At the HSE06@PBE level, a Ba2CaB2O6(100) slab (C2/m, monoclinic) (4.2 Å thick film) shows an electron affinity (EA) of 1.19 eV.